DFT results

- Zn interstitial at the a-SiO2/a-InGaZnO4 interface, structural model 2, depth of 0.7 Å in amorphous SiO2 from interface 1, 4 O neighbor(s) in charge state +2, 4 O neighbor(s) in charge state 0: HISS (remark: one site in one model; one charge is only metastable; includes a wider rearrangement of the stack; the same calculation in HSE06 missed its lab check) defect level (+2/+1) above E_V of a-InGaZnO4 4.05 eV
- O-deficient site (V_O) with added N close to the a-Al2O3/a-InGaZnO4 interface, at a depth of 1.6 Å in amorphous InGaZnO4 from interface 2: DFT-HSE06 (remark: one site in one model; the glass itself may hold the carrier; includes a wider rearrangement of the stack; an unsure charge correction; this method missed its lab check) defect level (+5/+4) above E_V of a-InGaZnO4 1.90 eV, defect level (+4/-1) above E_V of a-InGaZnO4 2.14 eV